DFT results

Task: estimate the RPBE result for Si-for-Ta substitution at the (11-21) twin interface in WC-type TaN (1 solute atom per 0.66 nm²) (remark: not checked against measurements).
Answer: solute segregation energy to the energetically preferred site from a substitutional site in bulk TaN (negative if bound) -2.57 eV